First-principles data

Task: estimate the r²SCAN result for SrIrSi3 (#107).
Answer: magnetic moment 0.0 μB/atom

Task: estimate the r²SCAN result for the Ca2LaCuF8 (112) surface (#139).
Answer: ionization potential 3.9 eV